* Cu3Se2 in Cmm2, -1.2% biaxial strain in the (001) plane: vdW-DF-C09 N(E) within ~0.2 eV of E_F 0.813 states/eV per atom, ⟨σ_∥⟩ (tension positive) -0.705 GPa